Task: estimate the r2SCAN result for BN (P63/mmc, #194) (biaxially strained by +1.2% in the (0001) plane).
Answer: m_e* 0.58 m₀

Q: What does PBE give for Mn3SSe2 (C2/m, #12) (remark: doubtful)?
A: The m_e* is 1.06 m₀.